Computed values

When the band of the wag of SiH2 bonded to C and Ge (mixed with the rock of CH3 bonded to Si; one mode per cell) at the reacting site after the step SiH3CH3(g) → SiH2CH3* + H* (at the two atoms of one dimer (bare Si and bare Ge)) on clean Si(001)-2×1 (2.4 nm² cell) is calculated with r2SCAN+rVV10 (remark: the product may have lower forms), the harmonic wavenumber is 669 cm-1 and the harmonic wavenumber with D in place of H is 492 cm-1.
When the band of the O-H stretch of hydrogen-bonded OH bonded to Si (mixed with the C-H stretch of CH3 bonded to N; the 3rd highest in wavenumber of 3 such; one mode per cell) at the reacting site before the step O-H* + O-SiMe2(NMe2)* → (O)2SiMe2* + HNMe2 (earlier: SiMe2(NMe2)2 binds at O-H and loses NMe2 as HNMe2) on amorphous SiO₂ with 4.1 OH/nm² (1.5 nm² cell) is calculated with r2SCAN+rVV10 (remark: such values missed their lab check in r2SCAN+rVV10; one small patch, and a learned potential made the glass), the harmonic wavenumber is 3010 cm-1 and the harmonic wavenumber with D in place of H is 2202 cm-1.